Simulation summary

ScNbV4In2 (P4/mmm), double counting: fixed, bands: r2scan, kelvin: 600
functional: r2SCAN+DMFT at 600 K with a fixed double counting, paramagnetic
band gap of the paramagnetic state from DMFT: 0.0 eV

CrNb11N6 (Cm), double counting: following, bands: pbesol, kelvin: 600
functional: PBEsol+DMFT at 600 K, paramagnetic
band gap of the paramagnetic state from DMFT: 0.0 eV
DMFT mass enhancement: 1.51
Sommerfeld coefficient γ per formula unit from DMFT: 31.1 mJ/(mol K²)
long-time local moment from DMFT: 1.35 μB
equal-time local moment from DMFT: 2.44 μB

Co2PdAl4 (I4/mmm), double counting: fixed, kelvin: 600
functional: r2SCAN+DMFT at 600 K with a fixed double counting, paramagnetic
band gap of the paramagnetic state from DMFT: 0.0 eV
maximum persistent local magnetic moment along one axis in the paramagnetic state (DMFT): 0.22 μB

Fe5Sn7 (I4mm)
functional: PBEsol+DMFT at 600 K with a fixed double counting, paramagnetic
band gap of the paramagnetic state from DMFT: 0.0 eV
DMFT mass enhancement: 3.35
Sommerfeld coefficient γ per formula unit from DMFT: 127.1 mJ/(mol K²)
maximum DMFT instantaneous local moment √⟨m_z²⟩: 2.22 μB
maximum persistent local magnetic moment along one axis in the paramagnetic state (DMFT): 1.60 μB